{"compound": "PtAl2", "space_group": "Fm-3m", "system": "fluorite-type structure, under a constant hydrostatic tension of 2 GPa, in tension along [111], other stresses relaxed, stress and strain counted from the hydrostatic state", "method": "DFT-r2SCAN", "distance between the Pt-Al neighbours that the load stretches most (at 0% tensile strain) [Å]": 2.567, "distance between the Pt-Al neighbours that the load stretches most (at 1% tensile strain) [Å]": 2.579, "distance between the Pt-Al neighbours that the load stretches most (at 2.5% tensile strain) [Å]": 2.599, "distance between the Pt-Al neighbours that the load stretches most (at 5% tensile strain) [Å]": 2.634, "distance between the Pt-Al neighbours that the load stretches most (at 7.5% tensile strain) [Å]": 2.673, "distance between the Pt-Al neighbours that the load stretches most (at 10% tensile strain) [Å]": 2.713}